bare m-HfO₂(-111) surface, surface Hf atom (bonded to 6 O, and to N of the adsorbate; 0.8 Å below the adsorbate-free surface's top heavy atom) beside the adsorbed product of the step SiH(NMe2)3 → SiH(NMe2)2* + NMe2*, coverage 0.76 × 10¹⁴ cm⁻² | HSE06 ΔSCF on r2SCAN+rVV10 geometries (remark: its lab check passed, but had no case like this; its calibration, in a metal, may not carry over; the product may have lower forms; less sure for a transition metal in a compound) | Hf 4f7/2 binding energy (referenced to the vacuum level of the adsorbate-free surface, calibrated to one measured line) 21.33 eV
hydroxylated (-111) surface of monoclinic ZrO₂ with 4.5 bridging OH groups per nm², Hf atom (in Cl2Hf; bonded to 2 Cl, and to 4 O of the surface) of the adsorbed product of the step O-H* + O-HfCl3* → (O)2HfCl2* + HCl (earlier: HfCl4 binds at O-H and loses Cl as HCl), coverage 0.75 × 10¹⁴ cm⁻² | r2SCAN ΔSCF on r2SCAN+rVV10 geometries (remark: its lab check passed, but had no case like this; its calibration, in a metal, may not carry over; the product may have lower forms; less sure for a transition metal in a compound) | Hf 4f7/2 binding energy (referenced to the vacuum level of the adsorbate-free surface, calibrated to one measured line) 20.48 eV
Si₀.₅Ge₀.₅(100) with every Si–Ge dimer saturated by OH (on Si) and H (on Ge), adjacent dimers in a row oppositely oriented, Hf atom (in C8H25HfN4; bonded to 4 N, and to O of the surface) of reacted Hf(NMe2)4 (turned into C8H25HfN4 (with H from the slab, on O)), coverage 0.82 × 10¹⁴ cm⁻² | HSE06 ΔSCF on r2SCAN+rVV10 geometries (remark: its lab check passed, but had no case like this; one random arrangement of the alloy; its calibration, in a metal, may not carry over; other products may be lower; less sure for a transition metal in a compound) | Hf 4f7/2 binding energy (referenced to the vacuum level of the adsorbate-free surface, calibrated to one measured line) 19.79 eV
hydroxylated bixbyite In2O3(111), with 3.4 bridging OH per nm², Hf atom (in Cl3Hf; bonded to 3 Cl, and to 3 O of the surface) of reacted HfCl4 (split into Cl3Hf (on In and O) and Cl (on In)), coverage 0.56 per nm² | r2SCAN ΔSCF on r2SCAN+rVV10 geometries (remark: its lab check passed, but had no case like this; its calibration, in a metal, may not carry over; other products may be lower; less sure for a transition metal in a compound) | Hf 4f7/2 binding energy (referenced to the vacuum level of the adsorbate-free surface, calibrated to one measured line) 21.11 eV
(10-10)-oriented AlN whose outermost Al atoms each carry one OH and whose outermost N atoms each carry one H, Hf atom (bonded to 4 N, and to O of the surface) of intact adsorbed Hf(NMe2)4, coverage 1.08 × 10¹⁴ cm⁻² | r2SCAN ΔSCF on r2SCAN+rVV10 geometries (remark: its lab check passed, but had no case like this; the surface is metastable, as it has a lower form; its calibration, in a metal, may not carry over; at best metastable, as a reacted form is lower; less sure for a transition metal in a compound) | Hf 4f7/2 binding energy (referenced to the vacuum level of the adsorbate-free surface, calibrated to one measured line) 19.45 eV
bare Pt(111), Hf atom (bonded to 4 N, and to 2 Pt of the surface) of intact adsorbed Hf(NMe2)4, coverage 0.94 per nm² | PBEsol ΔSCF on r2SCAN+rVV10 geometries (remark: its lab check passed, but had no case like this; its calibration, in a metal, may not carry over; less sure for a transition metal in a compound) | Hf 4f7/2 BE (vs. EF, one-point calibration to experiment) 14.92 eV
α-cristobalite SiO2(101) with 4.9 OCH3 per nm², Hf atom (bonded to 4 Cl, and to 2 O of the surface) of intact adsorbed HfCl4, coverage 0.61 per nm² | PBEsol ΔSCF on r2SCAN+rVV10 geometries (remark: its lab check passed, but had no case like this; its calibration, in a metal, may not carry over; less sure for a transition metal in a compound) | Hf 4f7/2 binding energy (referenced to the vacuum level of the adsorbate-free surface, calibrated to one measured line) 21.59 eV
bare, unpassivated (110) InP, Hf atom (bonded to 4 N, and to P of the surface) of intact adsorbed Hf(NMe2)4, coverage 0.68 × 10¹⁴ cm⁻² | HSE06 ΔSCF on r2SCAN+rVV10 geometries (remark: its lab check passed, but had no case like this; its calibration, in a metal, may not carry over; less sure for a transition metal in a compound) | Hf 4f7/2 binding energy (referenced to the vacuum level of the adsorbate-free surface, calibrated to one measured line) 20.75 eV
chlorinated α-Al2O3(0001), with 5.1 terminal Cl and 5.1 bridging OH per nm², Hf atom (in C9H24HfN3; bonded to 3 N, and to 2 Cl and O of the surface) of the adsorbed product of the step O-H* + Hf(NEtMe)4 → O-Hf(NEtMe)3* + HNEtMe, coverage 0.73 per nm² | PBEsol ΔSCF on r2SCAN+rVV10 geometries (remark: its lab check passed, but had no case like this; its calibration, in a metal, may not carry over; the product may have lower forms; less sure for a transition metal in a compound) | Hf 4f7/2 binding energy (referenced to the vacuum level of the adsorbate-free surface, calibrated to one measured line) 23.20 eV
pristine bixbyite-type Y₂O₃(111), Hf atom (in Cl3Hf; bonded to 3 Cl, and to 3 O of the surface) of reacted HfCl4 (split into Cl3Hf (on O and Y) and Cl (on Y)), coverage 0.52 × 10¹⁴ cm⁻² | PBEsol ΔSCF on r2SCAN+rVV10 geometries (remark: its lab check passed, but had no case like this; its calibration, in a metal, may not carry over; other products may be lower; less sure for a transition metal in a compound) | Hf 4f7/2 binding energy (referenced to the vacuum level of the adsorbate-free surface, calibrated to one measured line) 20.57 eV
F/Si(100)-(2×1) (1 ML, one F per dimer atom), Hf atom (bonded to 3 N and 5 C, and to F of the surface) of intact adsorbed HfCp(NMe2)3, coverage 0.85 × 10¹⁴ cm⁻² | r2SCAN ΔSCF on r2SCAN+rVV10 geometries (remark: its lab check passed, but had no case like this; partly dissociated, with a bond stretched by over 18%; its calibration, in a metal, may not carry over; at best metastable, as a reacted form is lower; less sure for a transition metal in a compound) | Hf 4f7/2 binding energy (referenced to the vacuum level of the adsorbate-free surface, calibrated to one measured line) 21.94 eV